{"compound": "InGaZnO4", "space_group": "P2/m", "system": "W incorporated on the Ga sublattice, Ga and Zn ordered in rows, charge +1, spin 1, about Cs symmetry, nucleus: In with 6 O at 2.15 to 2.26 Å, 3.7 Å from the atom with the most spin", "method": "r2SCAN on HSE06 geometries", "quadrupole coupling eQVzz/h of ¹¹⁵In [MHz]": 195, "net spin on the atom (in its Voronoi cell) [electrons]": 0.003}
{"compound": "In-site-doped In2O3 (Ia-3) with [P]/([P] + [In]) = 3.12% (9.5×10²⁰ cm⁻³)", "system": "neutral dopant in a periodic supercell, site coordinated by 6 O, undoped r2SCAN lattice parameters, site symmetry 2, without SOC", "method": "DFT (r2SCAN)", "remark": "not checked against measurements", "Fermi level above the conduction band edge [eV]": 1.663}
{"compound": "fluorinated (001)-oriented m-HfO2 slab with 7.6 bridge-bonded F atoms per nm²", "system": "surface Hf atom (bonded to 4 O and 2 F, and to F of the adsorbate; 1.0 Å below the adsorbate-free surface's top heavy atom) beside intact adsorbed MoF6, areal coverage of 0.95 per square nanometer", "method": "HSE06 ΔSCF on r2SCAN+rVV10 geometries", "remark": "its lab check passed, but had no case like this; one of several forms of this termination; the surface is metastable, as it has a lower form; partly dissociated, with a bond stretched by over 18%; its calibration, in a metal, may not carry over; at best metastable, as a reacted form is lower; less sure for a transition metal in a compound", "core-level Hf 4f7/2 binding energy (from the vacuum level of the adsorbate-free surface, calibrated to one measured line) [eV]": 23.58}
{"compound": "interstitial hydrogen close to the interface of a-SiO2 on 1L MoS2", "system": "0.4 Å inside 1L MoS2 from interface #2, 1 O neighbours at charge +1, 1 S neighbours at charge -1", "method": "HSE06+D3(BJ)", "remark": "one site in one model; this method missed its lab check", "isotropic Mo-95 hyperfine coupling of the atom with the most spin (charge state 0) [MHz]": 43.3}
{"compound": "rocksalt (RS) AlN supercell with substitutional doping of 2.08 Hf per 100 cations and 2.08 C per 100 anions", "system": "zero pressure, one Al47HfCN47 SQS", "method": "r2SCAN+rVV10", "volume per cation site [Å³]": 16.67}
{"compound": "bare GaN(10-10)", "system": "C atom (in C6H16NSi; bonded to 3 H and C; C-C 1.54 Å; one of 3 alike) of reacted SiH3(NiPr2) (split into C6H16NSi (on Ga and N) and H (on Ga)), coverage 1.01 per nm²", "method": "r2SCAN ΔSCF on r2SCAN+rVV10 geometries", "remark": "not checked against measurements; other products may be lower", "core-level C 1s binding-energy shift (relative to C bonded to 3 H and C in gaseous SiH3(NiPr2)) [eV]": 0.19, "initial-state part of the C 1s shift (relative to C bonded to 3 H and C in gaseous SiH3(NiPr2)) [eV]": 1.29, "final-state (screening) part of the C 1s shift (relative to C bonded to 3 H and C in gaseous SiH3(NiPr2)) [eV]": -1.10}
{"compound": "second transition state in the aqueous cleavage of the Ge-Ge bond of Ge(GeH3)(OH)F-GeH3 (a cluster model of germanium) by OH⁻", "system": "3 further explicit waters, etchant at 1 mol/L, associative path; at this point: Ge-Ge breaks", "method": "ωB97M-V/SMD//B3LYP-D4", "Ge-Ge Wiberg bond order (bond to the leaving group)": 0.11, "intrinsic atomic orbital charge on the central Ge [e]": 1.36, "intrinsic atomic orbital charge on the leaving Ge [e]": -0.38}
{"compound": "a-Ga-Zn-O (cation ratio Ga:Zn = 1:2)", "system": "Zn atom (bonded to 4 O; 2.37 Å from the defect) at interstitial H (charge +1; as a hydroxyl; nearest metals Zn at 2.4 Å, Ga at 2.4 Å, Zn at 2.5 Å, Zn at 2.7 Å and Ga at 2.9 Å)", "method": "LAK on r2SCAN geometries", "remark": "such values missed their lab check; a learned potential made the glass", "quadrupole coupling C_Q of ⁶⁷Zn [MHz]": 7.0}
{"compound": "amorphous In-Ga oxide (In:Ga = 2:1)", "system": "nearest metal to an H on metal at an O vacancy holding one H (charge +1)", "method": "DFT (r2SCAN)", "remark": "such values missed their lab check; a learned potential made the glass; some sites aren't minima in HSE06; some sites include a lasting rearrangement of the glass", "size of the quadrupole coupling C_Q of ⁷¹Ga (mean over 14 sites where that is Ga) [MHz]": 15.7, "size of the quadrupole coupling C_Q of ⁷¹Ga (lowest of 14 sites where that is Ga) [MHz]": 7.0, "size of the quadrupole coupling C_Q of ⁷¹Ga (highest of 14 sites where that is Ga) [MHz]": 24.6, "scatter (1σ) of the size of the quadrupole coupling C_Q of ⁷¹Ga (over 14 sites where that is Ga) [MHz]": 6.3, "size of the quadrupole coupling C_Q of ⁷¹Ga (mean over the 7 sites where it's bonded to 3 O and 1 H) [MHz]": 19.7, "size of the quadrupole coupling C_Q of ⁷¹Ga (mean over the 6 sites where it's bonded to 4 O and 1 H) [MHz]": 12.4}
{"compound": "Ti5Si3", "space_group": "P6_3/mcm", "system": "Fe diffusing by the vacancy mechanism, substitutional on the Ti site, paired with V_Ti", "method": "DFT (r2SCAN)", "magnetic moment of Fe (in the lowest state) [μB]": 2.26, "relaxation volume (in the lowest state) [Å³]": -12.9, "shortest Fe-Si distance (in the lowest state) [Å]": 2.54, "shortest Fe-Ti distance (in the lowest state) [Å]": 2.55}
{"compound": "ZnTe", "system": "Cl incorporated on the Te sublattice, μ_tot(q = 0) = 1 μB, μ_tot(q = -1) = 0 μB", "method": "HISS", "remark": "one charge is never the lowest (negative U); one vibration describes it poorly; from an extrapolated curve; such values missed their lab check", "Huang Rhys factor (charge -1, from the geometry of charge 0)": 79}
{"compound": "SiCl4* → SiCl3* + Cl* on Si-terminated NiSi2(111) with 13.0 Si/nm² preadsorbed", "system": "1.15 nm² surface supercell", "method": "r2SCAN+rVV10//rev-vdW-DF2", "remark": "the same calculation in rev-vdW-DF2 missed its lab check on clean surfaces' barriers; the saddle is mainly another motion than the bond's breaking", "activation barrier from the adsorbed reactant [eV]": 0.57, "energy of the transition state relative to the gas-phase reactant [eV]": 0.10, "energy of the transition state less that on the clean surface, both relative to the gas [eV]": -0.27}